Simulation summary

compound & system & functional & remark & ⁷¹Ga C_Q [MHz] & asymmetry parameter η of the electric field gradient tensor \\
\hline
amorphous InGaZnO4 of low density (5.24 g/cm³) & Ga atom (neighbours O at 1.85, 1.92, 1.99 and 2.00 Å; H at 1.65 Å; nearest metal In at 3.08 Å; 1.65 Å from the defect) at interstitial H (charge -1; as H on metal; nearest metals Ga at 1.6 Å, In at 2.0 Å, Ga at 2.9 Å, Ga at 3.1 Å and Ga at 3.1 Å) & HSE06 on r2SCAN geometries & such values missed their lab check; a learned potential made the glass; usually not the lowest form at this charge & -7.7 & 0.79 \\